Ba₂MgO₃(001) surface in C2/c, 12.5 Å film; PBEsol; CBM depth below vacuum 1.5 eV
MgZnS₂(100) surface in Pmn2₁, 11.7 Å film; PBEsol; CBM depth below vacuum 3.3 eV
Hf₃TiS₄Se₄ in Pm, two-dimensional crystal, 2 layers; r2SCAN+rVV10; CBM depth below vacuum 5.4 eV
VNICl₃, sulfur on the chlorine site (site 3 of 3) in a sheet, 8.33% S; optPBE-vdW (remark: doubtful); CBM depth below vacuum 6.3 eV
InAlS₂(110) surface in C2/m, 10.1 Å film; LDA; CBM depth below vacuum 4.5 eV
Pb2Ti3O8 in C2/m, (110) surface, 10.6 Å film; r2SCAN; CBM depth below vacuum 3.0 eV
Ag₂GeS₂Se(100) surface in Cmc2₁, 17.7 Å film; r2SCAN; CBM depth below vacuum 4.5 eV
BaZrN2, (100) film, about 10 Å thick, with Pb for the outermost Ba; HSE06; CBM depth below vacuum 2.3 eV
BeZn₂Se₂Te(112̄0) surface in P3m1, 9.9 Å film; LDA; CBM depth below vacuum 4.0 eV
CaGe₂As₂ in R3̄m, two-dimensional crystal, 1 layer; LDA; CBM depth below vacuum 3.9 eV
RbCdInCl₆(112̄0) surface in P312, 10.0 Å film; LDA; CBM depth below vacuum 4.4 eV
La₂OSe₂(100) surface in Cmc2₁, 8.3 Å film; PBEsol; CBM depth below vacuum 2.7 eV
RbAgO₂(100) surface in C2/c, 13.1 Å film; HSE06; CBM depth below vacuum 2.8 eV
Ag₂Cu₂TeO₆, (010)-oriented slab, about 9 Å thick (on the ordered crystal's own axes), with Co for the outermost Cu; HSE06; CBM depth below vacuum 3.6 eV
Ca₂BN₂F(001) surface in Pnma, 14.9 Å film; OFR2; CBM depth below vacuum 1.9 eV
Cu₂CdGeSSe₃(010) surface in Cm, 8.0 Å film; r2SCAN; CBM depth below vacuum 4.2 eV
Hf₂TiSe₆, two-dimensional crystal; r2SCAN+D3(BJ); CBM depth below vacuum 5.2 eV
MgZn₂O₃(112̄0) surface in P3̄m1, 9.0 Å film; OFR2; CBM depth below vacuum 4.1 eV
CsRb₂MgBr₅(100) surface in Immm, 7.9 Å film; HISS; CBM depth below vacuum 1.8 eV
Hf₂PtSe₃Te₃ in Cm, two-dimensional crystal, 2 layers; r2SCAN+D3(BJ) (remark: doubtful: the cells may differ in a second way, such as a distortion that only some of them made, so their differences needn't come from the stated change); CBM depth below vacuum 4.5 eV
Mg₂Pb₃S₃Se₂(112̄0) surface in R3̄m, 4.0 Å film; r2SCAN; CBM depth below vacuum 2.8 eV
Sr₂Ca₂SbBiO(100) surface in I4mm, 4.8 Å film; vdW-DF3-opt2; CBM depth below vacuum 2.9 eV
Sr₂HfPbO₆(010) surface in P2₁/c, 8.8 Å film; TASK; CBM depth below vacuum 3.6 eV
HgSb₂(110) surface in I4₁/amd, 8.2 Å film; LDA; CBM depth below vacuum 4.1 eV
Ag₂TeI₆ in P3̄1m, two-dimensional crystal, 1 layer; PBEsol+D3(BJ); CBM depth below vacuum 4.2 eV
calcium silicon nitride (CaSiN₂) in I4̄2d, (110) surface, 9.2 Å film; HSE06; CBM depth below vacuum 1.3 eV
Ag₂SnS₂Se(100) surface in Cmc2₁, 6.1 Å film; LDA; CBM depth below vacuum 4.4 eV
K2PtCl6-type rubidium hafnium chloride(111) surface, 11.7 Å film; r2SCAN; CBM depth below vacuum 2.6 eV
diindium pentatelluride(II), two-dimensional crystal, 1 layer; HSE06+D3(BJ); CBM depth below vacuum 3.8 eV
Mg2CdS3 in Fdd2, (010) surface, 6.0 Å film; r2SCAN; CBM depth below vacuum 3.2 eV
BaSiF6 in Fm-3m, (110) surface, 9.0 Å film; HSE06; CBM depth below vacuum 2.1 eV
Sr2Zn3O5, (010) film, about 8 Å thick (on the ordered crystal's own axes), with Hg for the outermost Zn; vdW-DF3-opt1; CBM depth below vacuum 4.1 eV